Computed values

Task: estimate the r²SCAN+rVV10 result for a free-standing HfO2 slab (parent phase: monoclinic P21/c, orientation: (-111), cation layers: 5) (44 Å² surface cell, 1 HF added to each of the top and bottom faces) (remark: not checked against measurements; sensitive to the arrangement of H).
Answer: mean bond distance of OH bridging 2 cations on the side with the higher vacuum level 2.15 angstrom and average partial charge (Bader) on OH attached to 2 cations on the face where the vacuum level is higher -0.66 e

Task: estimate the r²SCAN+rVV10 result for a free-standing (010) film of 6 cation layers cut from monoclinic (P21/c) Hf0.5Zr0.5O2 (Hf and Zr in alternate planes, with 1 HF taken up on each face per 27 Å² cell) (remark: not checked against measurements).
Answer: mean cation–OH bond distance for 2-fold coordinated OH at the surface 2.16 angstrom and average net charge from Bader analysis of surface OH attached to 2 metal centers -0.68 e

Q: What does r²SCAN+rVV10 give for a free-standing (111) film of 5 cation layers cut from polar orthorhombic (Pca21) ZrO2 (polar axis c, with 3 H2O taken up on each face per 46 Å² cell) (remark: not checked against measurements)?
A: The avg. OH–cation bond length (CN 2, negative polar face) is 2.13 angstrom, the ⟨q_Bader⟩ for OH coordinated by 2 cations on the negative polar face is -0.69 e, the average cation–H2O bond length for 1-fold coordinated H2O on the negative polar surface is 2.34 angstrom and the ⟨q_Bader⟩ for H2O coordinated by 1 cation on the negative polar face is 0.02 e.